compound & space group & case & method & result \\
\hline
wurtzite zinc oxide & P6_3mc & V_O-V_Zn pair, charge +2, spin 1, about Cs symmetry, nucleus: Zn with 4 O at 1.93 to 2.00 Å, 2.0 Å from the atom with the most spin, mean of 2 alike & DD-PBE0 on HSE06 geometries & ⁶⁷Zn quadrupolar coupling constant C_Q 15.4 MHz; net spin within the atom's Voronoi cell 0.007 electrons \\
IGZO (InGaZnO4) & P2/m & Zn_Ga-Zn_Ga pair, Ga and Zn ordered in rows, charge 0, spin 1, about C2h symmetry, nucleus: Zn with 5 O at 1.96 to 2.20 Å, 2.04 Å from the atom with the most spin, mean of 4 alike & HSE06 & ⁶⁷Zn quadrupolar coupling constant C_Q 14.9 MHz; η 0.46; net spin within the atom's Voronoi cell -0.002 electrons; s-orbital spin population in the atom's PAW sphere -0.003 electrons; p-orbital spin population in the atom's PAW sphere -0.005 electrons; N_d↑ − N_d↓ in the atom's PAW sphere 0.006 electrons \\